## Si: silicon with 1 O and 3 H added, in charge state −1, structure 75ef73
PBEsol results
total energy change from the initial state: -0.49 eV